DFT results

r2SCAN meta-GGA gives RbZnCrF6 [P312] a largest spin moment on one atom of 2.856 μB.

WC gives C₄H₁₄Cl₂CoN₂O₆ [P2₁/c, no. 14] a largest spin moment on one atom of 2.476 μB.

HSE06 hybrid DFT gives post-perovskite Fe2O3 [Cmcm] (+2.4% biaxial strain in the (010) plane) a largest spin moment on one atom of 4.225 μB. In experiments on unstrained Fe2O3 (α, R-3c), the ordered moment is 4.9 μB (for Fe).

TASK predicts that BiIn₂FeO₆ [R3, no. 146] (remark: not the ground state) has a largest spin moment on one atom of 4.232 μB.